Calculated properties

RhGe2Te2Se2 (space group C2/m, no. 12) / r²SCAN+rVV10 / bulk layer spacing d: 7.77 Å / d_min (interlayer, atom to atom): 3.38 Å
La2AlSb4 (space group P-4m2, no. 115), (111)-oriented surface, outermost layer a half layer of Al, subsurface La / r²SCAN+rVV10 / vacuum work function: 3.45 eV
Sr3Si2As4 (space group C2/c, no. 15), P on the As site, Wyckoff site 8f, x = 0.25, y = 0.2, z = 0.28, optimal growth conditions for forming this defect / r²SCAN+rVV10 with HSE06 band edges / defect formation energy at mid-gap: 0.01 eV
c-indium(III) oxide, As in an interstitial position / HSE06 / (3+/5+) charge transition level above the VBM: 0.81 eV / (3+/5+) charge transition level below the CBM: 1.78 eV / (2+/3+) charge transition level above the VBM: 2.37 eV / (2+/3+) charge transition level below the CBM: 0.23 eV / (1+/2+) charge transition level above the VBM: 2.50 eV / (1+/2+) charge transition level below the CBM: 0.10 eV
Sr3W2O9 (space group C2/c, no. 15), native O interstitial / r²SCAN with HSE06 band edges / (2−/0) charge transition level above the VBM: 2.09 eV / (2−/0) charge transition level below the CBM: 2.21 eV
Cu2MgSiSe3S (space group Pmn21, no. 31), chemically disordered alloy / r2SCAN / heat of formation: -0.69 eV atom⁻¹
Ba2LaNbO6 (space group C2/m), (001) surface, ending in half a plane of La over O, from the bulk band edges / r2SCAN / conduction band minimum below the vacuum level: -0.38 eV
NaLiB2N2H10 (space group P-1), self-trapped hole / r2SCAN / EST: 1.13 eV / energy level above the valence band maximum: 2.56 eV / lattice distortion energy: 1.43 eV
FeGa5 (space group I4/mcm, no. 140), (001)-oriented surface, outermost layer Ga, subsurface 2 Ga / r2SCAN / vacuum work function: 4.43 eV
cristobalite-like GeSe2 (space group I-42d), self-trapped electron / r²SCAN+rVV10 / EST: 0.02 eV / energy level below the conduction band minimum: 0.74 eV / lattice distortion energy: 0.72 eV
ordered CdTe0.5Se0.5 (space group I-42d, no. 122), Te-on-Cd antisite defect / r²SCAN+rVV10 with HSE06 band edges / (1+/2+) charge transition level above the VBM: 0.18 eV / (1+/2+) charge transition level below the CBM: 1.29 eV / (0/1+) charge transition level above the VBM: 0.61 eV / (0/1+) charge transition level below the CBM: 0.85 eV / (1−/0) charge transition level above the VBM: 1.37 eV / (1−/0) charge transition level below the CBM: 0.10 eV
Ir4Si5 (space group P21/m, no. 11), (001)-oriented surface, outermost layer a half layer of Si, subsurface Si and Ir / r2SCAN / vacuum work function: 4.69 eV